- NbW3 (P42/mmc), neutral Nb vacancy, 32-atom cell: r2SCAN meta-GGA DOS within ~0.4 eV of EF 0.625 states/eV per atom
- Ag2ClF2(001) slab (No. 70), 4.7 Å thick: DFT (PBEsol) calculated E_gap 0.00 eV
- ScAgTe2 (No. 113): r2SCAN+SOC (remark: doubtful: it includes the strain energy of another functional's geometry) ΔHf -0.92 eV atom⁻¹
- Ti5Ga2C3 (No. 166), neutral titanium on the gallium site (Ti_Ga), 40 atoms per supercell, pure elements as reference: r2SCAN meta-GGA formation energy 1.58 eV
- CaMgGa2 (No. 123): r2SCAN+D3(BJ)-ATM DOS within ~0.4 eV of EF 0.291 states/eV per atom
- Mg6Ag2Ga (No. 164), neutral silver-site vacancy (V_Ag), 36 atoms per supercell, pure elements as reference: LAK (remark: doubtful: it includes the strain energy of another functional's geometry) formation energy 0.71 eV
- GdPtP (No. 187): r2SCAN meta-GGA DOS within ~0.2 eV of EF 0.297 states/eV per atom, mean Fermi speed 5.291 10⁵ m/s, near-EF spin polarization 7.64 %, largest local spin magnetic moment μ_spin 6.822 μB
- SrAuIn2Ge (No. 107), substitutional sodium impurity at the strontium site (Na_Sr), 1 in every 5 substituted: N12 (remark: doubtful: it includes the strain energy of another functional's geometry) ΔE_sub 1.41 eV
- ScPt3Ga3(0001) slab (No. 148), 11.7 Å thick: MACE-MPA-0 (machine-learned potential) surface formation energy 1.13 J/m2
- CoCl3 (No. 12), two-dimensional (2D) nanosheet, 3L: rVV10 CBM effective mass 3.51 m_e
- La2Pt4AuSn3 (No. 115), neutral hydrogen in an interstitial position (H_i), simulation box of 30 atoms: r2SCAN meta-GGA DOS within ~0.4 eV of EF 0.532 states/eV per atom
- Ru5CoAl6 (P4/mmm), neutral Ru vacancy (site 3 of 3), 24-atom cell: DFT-LDA DOS within ~0.4 eV of EF 0.676 states/eV per atom
- MgZn2In2O6 (No. 8): r2SCAN+D4 volume 12.6 Å^3/atom
- MoP2 (No. 36), substitutional arsenic impurity at the molybdenum site (As_Mo), 12.5% As doping: DFT (PBEsol) DOS within ~0.4 eV of EF 0.217 states/eV per atom
- Rh5InAl4 (P4/mmm), (110) surface, 8.4 Å film: DFT (PBEsol) surface formation energy 2.03 J/m2
- HfZr4Zn5 (P4/mmm), (110) surface, 9.3 Å film: HSE06 hybrid DFT calculated E_gap 0.00 eV
- CsRbLa2O4 (No. 187), substitutional barium impurity at the lanthanum site (Ba_La), 1 in every 8 substituted: r2SCAN+D3(BJ) net magnetic moment of the simulation cell (spin only) 1 μB, largest local spin magnetic moment μ_spin 0.159 μB
- Cd2ZnWO6 (P21/c), Hg substituting for Zn, 1 in 4: HSE06 hybrid DFT ΔE_sub 3.32 eV
- Ca2Mg3ZnIn (P-1): HSE06 hybrid DFT ΔHf -0.21 eV atom⁻¹
- Ti8Ru3Pd (P4/mmm), neutral Ti-on-Ru antisite (site 1 of 2), 48-atom cell, from the pure elements: r2SCAN+SOC (remark: doubtful: it includes the strain energy of another functional's geometry) formation energy 2.37 eV
- ilmenite-type ZnTiO3 (No. 148), substitutional magnesium impurity at the titanium site (Mg_Ti), 1 in every 8 substituted: WC net magnetic moment of the simulation cell (spin only) 1.957 μB, largest local spin magnetic moment μ_spin 0.192 μB
- In3Ga2Al3As8 (P222): HSE06 hybrid DFT calculated largest spacing between adjacent energy levels near the Fermi level 1.366 eV, calculated HOMO-LUMO gap 1.366 eV
- Na2AgAsS4(100) slab (No. 82), 7.0 Å thick: TASK electron affinity 3.46 eV
- HfTiPtS6 (P3m1), neutral S-on-Pt antisite, 36-atom cell: HSE06+D3 mean outward displacement of first-shell atoms from the defect site 0.051 Å, displacement d_max of the most displaced host atom 0.067 Å
- IrAsTe(001) slab (No. 198), 12.3 Å thick: DFT (PBEsol) electron affinity 4.60 eV
- PdPtSb2 (No. 164), neutral hydrogen in an interstitial position (H_i), simulation box of 36 atoms: r2SCAN+SOC DOS within ~0.4 eV of EF 0.451 states/eV per atom
- ordered Mg0.2Zn0.8Zr(110) slab (No. 123), 9.4 Å thick: HSE06 hybrid DFT DOS within ~0.2 eV of EF 0.617 states/eV per atom
- ZrCuSn(11-20) slab (No. 187), 4.4 Å thick: vdW-DF2 work function Φ 4.26 eV
- antifluorite Li6CoO4, substitutional nitrogen impurity at the oxygen site (N_O), 1 in every 16 substituted: PBEsol+SOC net magnetic moment of the simulation cell (spin only) 12.98 μB, largest local spin magnetic moment μ_spin 2.605 μB, maximum absolute local orbital moment 0.191 μB
- CsUAuSe3(110) slab (No. 63), 8.0 Å thick: DFT-LDA (remark: doubtful: it includes the strain energy of another functional's geometry) surface formation energy 0.59 J/m2
- Li4IrO5(100) slab (No. 87), 9.9 Å thick: r2SCAN meta-GGA nearest-neighbor distance averaged over all atoms 1.887 Å, film thickness measured between the outermost atomic centers 10.46 Å, shortest interatomic distance d_min 1.793 Å
- Ba2IrGaN (No. 123), substitutional strontium impurity at the barium site (Sr_Ba), 1 in every 12 substituted: DFT (PBEsol) DOS within ~0.4 eV of EF 0.569 states/eV per atom